Calculated properties

otherwise clean GaAs(110), reaction C2H5* → C2H5(g) (desorption of a radical) at a surface Ga atom, a neighbouring As bears nothing, 1.35 nm² cell by r²SCAN+rVV10 (remark: not checked against measurements) -> E$_{desorption}$ 1.17 eV